Simulation summary

fcc Pd(111) on hexagonal Al5C3N(0001) | r2SCAN+rVV10 with HSE06 band edges (remark: this method failed a lab check: a barrier's change between two metals on one substrate) | barrier height ΦBn 1.16 eV | barrier height ΦBp 1.14 eV
monoclinic NbSe3(001) on cubic ZnSe(110) | r2SCAN+rVV10 with HSE06 band edges (remark: this method failed a lab check: a barrier's change between two metals on one substrate) | barrier height ΦBn 1.38 eV | barrier height ΦBp 0.960 eV
Heusler Co2MnSn(111) on cubic C(111), coincidence cell 2 | r2SCAN+rVV10 with HSE06 band edges (remark: this method failed a lab check: a barrier's change between two metals on one substrate) | barrier height ΦBn 3.82 eV | barrier height ΦBp 1.49 eV
TiSi2(010) (Cmcm) on orthorhombic Mg2SiO4(100) | r2SCAN+rVV10 with HSE06 band edges (remark: this method failed a lab check: a barrier's change between two metals on one substrate) | barrier height ΦBn 2.53 eV | barrier height ΦBp 4.25 eV